Calculations on a surface O atom (bonded to 2 Hf, and to O of the adsorbate; 2.2 Å below the adsorbate-free surface's top heavy atom) beside adsorbed atomic O on amorphous HfO2 with a surface OH density of 6.7 nm⁻² (θ = 0.84 nm⁻²) with r2SCAN+rVV10 (remark: one small patch, and a learned potential made the glass; a bond of the surface opens) yield an O-Hf bond length (min) of 2.19 Å, a longest O-Hf bond distance of 2.22 Å and an oxygen–oxygen bond length to the adsorbed species of 1.47 Å.